DFT results

Q: What does r²SCAN give for La4CuIn12 (Im-3m)?
A: The volume-normalised absorption cross-section of a small spherical particle in water over 400–700 nm is 17 μm²/μm³ and the volume-normalised absorption cross-section of a small spherical particle in water over 700–1350 nm is 3.2 μm²/μm³.

Task: estimate the r²SCAN result for HfGa (I41/amd).
Answer: calculated band gap in the presence of spin-orbit coupling 0.00 eV

Task: estimate the r²SCAN result for TiTcPtAl (F-43m).
Answer: formation energy -0.94 eV per atom

Task: estimate the r²SCAN shifted to the HSE06 gap result for strontium zinc oxide (Pna21).
Answer: static index of refraction (electronic only) 1.84, high-frequency dielectric constant 3.37, refractive index n (λ = 589 nm) 1.88, Δn(λ → ∞) 0.056, double refraction for 589 nm light 0.062 and Abbe number V_d 26

Q: What does r²SCAN+rVV10 give for Ta2Te (P4/nmm)?
A: The CIELAB lightness L* is 76, the colour parameter a* is 2, the CIELAB b* is 5 and the metric chroma C*_ab is 5.

Q: What does r²SCAN+rVV10 give for Mg6SnBi2 (Immm)?
A: The Mg–Sn nearest-neighbor distance is 2.87 angstrom, the Mg–Bi nearest-neighbor distance is 2.99 angstrom and the d_NN(Mg–Mg) is 2.99 angstrom.

Task: estimate the r²SCAN result for CaZr(PO4)2 (C2/m).
Answer: effective mass of holes in the b direction 1.7 m₀ and hole mass 18° off the c-axis 12 m₀

Task: estimate the r²SCAN result for Ca2CuAuSb2 (Pm).
Answer: D(E_F) 0.023 per eV per atom